DFT results

compound	symmetry	case	theory	remark	result
In3Cu	#11	(010) slab, 7.9 Å film	BEEF-vdW	doubtful: it includes the strain energy of another functional's geometry	surface energy σ 0.58 J m⁻²
Na2RbCs3As2	#156	(11-20) slab, 8.1 Å film	HSE06	-	theoretical energy gap 0.29 eV
PdN2O6	-	neutral v(N) center in a sheet, 36-atom cell	r2SCAN	-	net magnetic moment of the simulation cell (spin only) 1 μ_B; largest on-site spin moment 0.305 μ_B
LaCaSe2	#141	neutral v(Ca) center, 32-atom cell	PBEsol	-	electronic density of states near the Fermi level (within about 0.4 eV) 0.375 states/eV per atom
Cu2LaSrAs2	#164	-	HISS	-	electronic density of states near the Fermi level (within about 0.4 eV) 0.262 states/eV per atom
AlCoHf	#157	Ga(Co) center (9-fold site), 1 in 9	r2SCAN+rVV10	-	electronic density of states near the Fermi level (within about 0.4 eV) 0.579 states/eV per atom
Hf2NbC3	I4/mmm	(001) surface, 13.6 Å film	LDA	-	electronic density of states near the Fermi level (within about 0.2 eV) 0.205 states/eV per atom
ordered ScP0.5As0.5	#166	Se(P) center, 1 in 13	PBEsol	-	electronic density of states near the Fermi level (within about 0.4 eV) 0.157 states/eV per atom
Zn3CdMgTe5	#44	(010) slab, 8.8 Å film	r2SCAN+SOC	doubtful: it includes the strain energy of another functional's geometry	surface energy σ 0.31 J m⁻²
VBaS2O8	#148	-	r2SCAN	-	largest on-site spin moment 2.460 μ_B
PbY7N8	#123	far pair	r2SCAN	-	d_min(Pb–Pb) 4.886 Å
SbS2	C2/m	sheet, 4 layers	HSEsol	-	EA 3.52 eV
CuY2O4	#64	-	HSE06	-	theoretical energy gap 0.00 eV
Hf2Zr4PtAu3Ni2Al6	Cm	-	r2SCAN+rVV10	-	volume per atom 17.3 Å3/atom
SnRh2Mg4Ge	#187	(11-20) slab, 6.6 Å film	HSE06	-	work function 4.11 eV
Cd4KRbCs2P4	#12	-	PET-OMat-S (machine-learned potential)	-	modulus of rigidity (Hill average) 17.51 GPa; Hill-averaged Young's modulus 43.01 GPa; highest Γ-point phonon frequency of the simulation cell 286.4 cm⁻¹; formation energy referenced to the P-3m1 phases of CsKCd2P2 and CsRbCd2P2 1.482 meV atom⁻¹; polycrystalline Poisson's ratio ν (Hill average) 0.228; polycrystalline longitudinal sound velocity 3.449 km/s